| Crystal | Symmetry | System | Functional | Remark | Result |
|---|---|---|---|---|---|
| orthorhombic Zr2Ir3PtSi4 | #21 | point defect Hf_Zr, site fraction 1/6 | DFT-LDA | - | density of states N(E) averaged over approximately EF ± 0.4 eV 0.388 states/eV per atom |
| α′-Ag3In | - | vanadium-for-silver substitution, site fraction 1/24 | r2SCAN meta-GGA | - | density of states N(E) averaged over approximately EF ± 0.4 eV 0.360 states/eV per atom; spin polarization near the Fermi level 10.04 %; net μ_spin per cell 2.986 μB; maximum spin magnetic moment on a single atom 2.908 μB |
| rhombohedral Ca2Pd3Si | #166 | - | r²SCAN+rVV10 | - | density of states N(E) averaged over approximately EF ± 0.4 eV 0.342 states/eV per atom |
| orthorhombic Ta3Nb5Pb | #44 | - | r²SCAN+rVV10 | doubtful: the cells may differ in a second way, such as a distortion that only some of them made, so their differences needn't come from the stated change | density of states N(E) averaged over approximately EF ± 0.4 eV 0.863 states/eV per atom; energy relative to the composition-weighted average of Nb8Pb and Ta8Pb in their I4/mmm forms -1.962 meV per atom |
| tetragonal CuMn5S8 | #119 | point defect Ge_Mn (4-fold site), site fraction 1/10 | r2SCAN meta-GGA | - | density of states N(E) averaged over approximately EF ± 0.4 eV 0.390 states/eV per atom; spin polarization near the Fermi level 94.46 %; net μ_spin per cell 26.97 μB; maximum spin magnetic moment on a single atom 4.193 μB |
| monoclinic La4GePTe2 | #10 | neutral point defect Te_P, simulation box of 32 atoms | DFT (PBEsol) | - | density of states N(E) averaged over approximately EF ± 0.4 eV 0.361 states/eV per atom |
| rhombohedral LaYP2 | #166 | - | WC | - | density of states N(E) averaged over approximately EF ± 0.4 eV 0.155 states/eV per atom |
| NiNb2S4Se2 | - | two-dimensional (2D) nanosheet | BEEF-vdW | - | density of states N(E) averaged over approximately EF ± 0.4 eV 0.200 states/eV per atom |
| cubic MgLaCuGa | #216 | point defect Ag_Mg, site fraction 1/8 | DFT-LDA | - | density of states N(E) averaged over approximately EF ± 0.4 eV 0.407 states/eV per atom |
| monoclinic Ga4Al4N5As3 | #8 | neutral point defect V_Al (next to 2 N), simulation box of 32 atoms | r2SCAN meta-GGA | - | density of states N(E) averaged over approximately EF ± 0.4 eV 0.156 states/eV per atom |
| cubic Cu3PS4 | #215 | neutral point defect V_Cu, simulation box of 32 atoms | DFT-LDA | - | density of states N(E) averaged over approximately EF ± 0.4 eV 0.358 states/eV per atom |
| monoclinic NpSi2 | #15 | - | vdW-DF2 | - | density of states N(E) averaged over approximately EF ± 0.4 eV 1.330 states/eV per atom; maximum spin magnetic moment on a single atom 3.530 μB |
| cubic Cu3AsS4 | #215 | point defect Ru_As, site fraction 1/4 | SCAN+rVV10 | - | density of states N(E) averaged over approximately EF ± 0.4 eV 0.390 states/eV per atom |
| trigonal Ru11Rh3 | #156 | - | HSE06 hybrid DFT | - | density of states N(E) averaged over approximately EF ± 0.4 eV 0.708 states/eV per atom; shear modulus (VRH average) 182.2 GPa; Hill Young's modulus EH 465.5 GPa; C11 616.4 GPa; C12 229.3 GPa; C13 190.2 GPa |
| tetragonal Ba2Ir2SnSi | #99 | point defect Bi_Sn, site fraction 1/4 | r2SCAN meta-GGA | - | density of states N(E) averaged over approximately EF ± 0.4 eV 0.565 states/eV per atom |
| trigonal Ta2WMoN4 | #156 | point defect O_N (next to 6 Ta), site fraction 1/16 | SOGGA | - | density of states N(E) averaged over approximately EF ± 0.4 eV 0.308 states/eV per atom |
| tetragonal Zr2TiSi2 | #127 | vanadium-for-titanium substitution, site fraction 1/6 | r²SCAN+SOC | - | density of states N(E) averaged over approximately EF ± 0.4 eV 0.779 states/eV per atom |
| cubic Zr3Sn | #221 | point defect In_Sn, site fraction 1/8 | r2SCAN meta-GGA | - | density of states N(E) averaged over approximately EF ± 0.4 eV 1.111 states/eV per atom |
| trigonal Zr3Fe2Cu2P4 | #164 | point defect Ta_Zr (next to 6 Cu and 6 P), site fraction 1/9 | r2SCAN meta-GGA | - | density of states N(E) averaged over approximately EF ± 0.4 eV 0.456 states/eV per atom |
| cubic ScPdNi4 | #216 | neutral point defect Ni_Pd, simulation box of 24 atoms | r2SCAN meta-GGA | - | density of states N(E) averaged over approximately EF ± 0.4 eV 1.259 states/eV per atom |
| tetragonal Rh3Pt5 | #139 | point defect Zn_Pt (next to 8 Pt and 4 Rh), 20% Zn-doped | GAM | - | density of states N(E) averaged over approximately EF ± 0.4 eV 1.179 states/eV per atom |
| hexagonal K2Mo3As3 | #187 | point defect Ge_As (site 1 of 2), site fraction 1/12 | DFT (PBEsol) | - | density of states N(E) averaged over approximately EF ± 0.4 eV 0.542 states/eV per atom |
| tetragonal Hf4NbC5 | #87 | - | DFT (PBEsol) | - | density of states N(E) averaged over approximately EF ± 0.4 eV 0.215 states/eV per atom |
| monoclinic VSnS4 | #14 | - | r2SCAN meta-GGA | - | density of states N(E) averaged over approximately EF ± 0.4 eV 0.350 states/eV per atom; spin polarization near the Fermi level 35.51 %; maximum spin magnetic moment on a single atom 1.778 μB |